With GGA-PBEsol, we obtain for Tl3AsSeS2 [Cm] an average distance between each Se atom and its closest neighbour of 2.451 Å and an average distance between each S atom and its closest neighbour of 2.258 Å.
With r²SCAN, we obtain for Na2Se2S [Cmc2_1, orthorhombic] an average distance between each Se atom and its closest neighbour of 2.252 Å.
With GGA-PBEsol, we obtain for Sb4Se3Te3 [Cm] an average distance between each Se atom and its closest neighbour of 2.737 Å.
With GGA-PBE, we obtain for Li3PSe2S2 [Fmm2, orthorhombic] an average distance between each Se atom and its closest neighbour of 2.233 Å.
With r²SCAN, we obtain for Na3BSe3 [C2/c, monoclinic] an average distance between each Se atom and its closest neighbour of 1.979 Å.
With GGA-PBE, we obtain for Tl3NSeS2 [Cm, monoclinic] an average distance between each Se atom and its closest neighbour of 1.997 Å and an average distance between each S atom and its closest neighbour of 1.745 Å.
With GGA-PBE, we obtain for MoRb4Se2S2 [Cmm2, orthorhombic] an average distance between each Se atom and its closest neighbour of 2.481 Å.